Calculated properties

formula & space group & system & theory & remark & result \\
\hline
InGaO3 & P63/mmc & - & PBEsol & - & lowest optical-branch frequency at the BZ center (negative for an imaginary mode) 83.62 cm-1 \\
orthorhombic GeSi$_{3}$ & Fmm2 & - & Tersoff (force field) & - & lowest optical-branch frequency at the BZ center (negative for an imaginary mode) 208.0 cm-1 \\
tetragonal GaSc$_{4}$YN$_{6}$ & P4mm & - & MACE-MPA-0 (machine-learned potential) & - & lowest optical-branch frequency at the BZ center (negative for an imaginary mode) -197.5 cm-1 \\
Sb$_{2}$Te$_{3}$ & - & freestanding sheet, under an in-plane biaxial strain of -2% & PBE+D4 & - & lowest optical-branch frequency at the BZ center (negative for an imaginary mode) 48.76 cm-1 \\
rhombohedral PtGe$_{4}$Se$_{3}$Te$_{2}$ & R3m & - & PET-OMAD-S (machine-learned potential) & - & lowest optical-branch frequency at the BZ center (negative for an imaginary mode) -27.39 cm-1 \\
orthorhombic Ni$_{4}$MnCoFe$_{2}$ & Pmmm & - & SevenNet-0 (machine-learned potential) & - & lowest optical-branch frequency at the BZ center (negative for an imaginary mode) 105.6 cm-1 \\
monoclinic HfY$_{2}$GeO$_{7}$ & Cm & +1.6% uniaxial strain parallel to [010] & PBEsol & - & lowest optical-branch frequency at the BZ center (negative for an imaginary mode) 98.31 cm-1; average ε$_{∞}$ 3.618; static refractive index n(0) averaged over directions 1.902 \\
trigonal HgCd$_{2}$S$_{2}$Se & P3m1 & - & PBE+D3(BJ) & - & lowest optical-branch frequency at the BZ center (negative for an imaginary mode) 24.06 cm-1 \\
trigonal AlLaO$_{3}$ & P3m1 & - & PBE+D3(BJ) & - & lowest optical-branch frequency at the BZ center (negative for an imaginary mode) 109.8 cm-1 \\
monoclinic WVTiGe$_{6}$ & P2 & - & MACE-MPA-0 (machine-learned potential) & - & lowest optical-branch frequency at the BZ center (negative for an imaginary mode) 102.3 cm-1 \\
trigonal Ni$_{2}$MgO$_{3}$ & P$\bar{3}$m1 & (0001) plane strained biaxially by -1% & PBEsol & - & lowest optical-branch frequency at the BZ center (negative for an imaginary mode) 164.1 cm-1 \\
Ti3Cr3Al2C4 & P-3m1 & - & SevenNet-l3i5 (machine-learned potential) & - & lowest optical-branch frequency at the BZ center (negative for an imaginary mode) 53.06 cm-1 \\
tetragonal AlScN$_{2}$ & P4/mmm & +1.6% biaxial strain in (100), no Poisson relaxation & PBEsol & - & lowest optical-branch frequency at the BZ center (negative for an imaginary mode) 95.40 cm-1 \\
trigonal PtCu$_{4}$Co$_{3}$ & P3m1 & - & SevenNet-0 (machine-learned potential) & - & lowest optical-branch frequency at the BZ center (negative for an imaginary mode) 28.85 cm-1 \\
InS & - & freestanding sheet & SevenNet-l3i5 (machine-learned potential) & - & lowest optical-branch frequency at the BZ center (negative for an imaginary mode) 35.33 cm-1 \\
cubic Sn$_{3}$N$_{4}$ & I$\bar{4}$3d & - & PBE & - & lowest optical-branch frequency at the BZ center (negative for an imaginary mode) 76.20 cm-1 \\
sulphotsumoite (Bi$_{3}$Te$_{2}$S) & - & (0001) plane strained biaxially by -0.8% & PBE+D3(BJ) & - & lowest optical-branch frequency at the BZ center (negative for an imaginary mode) 18.81 cm-1 \\
cubic SnInLi$_{2}$ & Fm$\bar{3}$m & - & PET-OMAD-S (machine-learned potential) & - & lowest optical-branch frequency at the BZ center (negative for an imaginary mode) 81.96 cm-1 \\
Cd2HgTe3 & I-4m2 & - & SevenNet-0 (machine-learned potential) & - & lowest optical-branch frequency at the BZ center (negative for an imaginary mode) 25.15 cm-1 \\
tetragonal In$_{3}$Y$_{2}$N$_{5}$ & I4/mmm & - & PET-OMat-S (machine-learned potential) & - & lowest optical-branch frequency at the BZ center (negative for an imaginary mode) 83.62 cm-1 \\
trigonal Ge$_{5}$Si & P3m1 & +2% biaxial strain in (0001), no Poisson relaxation & Tersoff (force field) & - & lowest optical-branch frequency at the BZ center (negative for an imaginary mode) 91.01 cm-1 \\
monoclinic Al$_{3}$B$_{3}$N$_{5}$Sb & Cm & - & PET-MAD-S 1.6 (machine-learned potential) & - & lowest optical-branch frequency at the BZ center (negative for an imaginary mode) -102.6 cm-1 \\
trigonal ThLi$_{2}$N$_{2}$ & P$\bar{3}$ & at 6 gigapascals & r²SCAN & - & lowest optical-branch frequency at the BZ center (negative for an imaginary mode) 24.20 cm-1; average ε$_{∞}$ 6.346; static refractive index n(0) averaged over directions 2.519; extraordinary minus ordinary refractive index -0.370 \\
tetragonal GaAlAg$_{2}$Se$_{4}$ & I$\bar{4}$ & - & PET-MAD-S 1.6 (machine-learned potential) & - & lowest optical-branch frequency at the BZ center (negative for an imaginary mode) 32.94 cm-1 \\
trigonal InY$_{2}$N$_{3}$ & P$\bar{3}$m1 & - & PET-OMat-S (machine-learned potential) & - & lowest optical-branch frequency at the BZ center (negative for an imaginary mode) 62.25 cm-1 \\
orthorhombic PNbAs$_{2}$I$_{2}$ & Imm2 & - & PET-OMAD-S (machine-learned potential) & - & lowest optical-branch frequency at the BZ center (negative for an imaginary mode) 27.88 cm-1 \\
rhombohedral Bi$_{2}$LiCsO$_{6}$ & R32 & - & SevenNet-0+D3(BJ) (machine-learned potential) & - & lowest optical-branch frequency at the BZ center (negative for an imaginary mode) -211.1 cm-1 \\
rhombohedral Ga$_{3}$In$_{2}$Sb$_{5}$ & R3m & - & SevenNet-l3i5 (machine-learned potential) & - & lowest optical-branch frequency at the BZ center (negative for an imaginary mode) 23.49 cm-1 \\
alpha-GaN & - & - & optB88-vdW & - & lowest optical-branch frequency at the BZ center (negative for an imaginary mode) 131.5 cm-1 \\
Sr2FeBiO6 & P4/mmm & - & SevenNet-l3i5 (machine-learned potential) & - & lowest optical-branch frequency at the BZ center (negative for an imaginary mode) -91.45 cm-1 \\
MgFeF4 & Cmmm & -2.25% uniaxial strain along [001] & PBEsol & doubtful & lowest optical-branch frequency at the BZ center (negative for an imaginary mode) -33.65 cm-1 \\
fluorite-type CoSi2 & Fm-3m & -3% biaxial strain in the (001) plane & PBEsol & - & lowest optical-branch frequency at the BZ center (negative for an imaginary mode) 315.9 cm-1 \\